formula	symmetry	case	method	remark	shortest Nb-N distance (among the unstrained crystal's neighbours, at the highest stress) [Å]	longest Nb-N distance (among the unstrained crystal's neighbours, at the highest stress) [Å]
niobium mononitride	Fm3̄m	pure shear stress on the (111) plane in the [1̄1̄2] direction	DFT-r2SCAN	in r2SCAN the structure is unstable, or nearly so, even before it's strained	2.16	2.50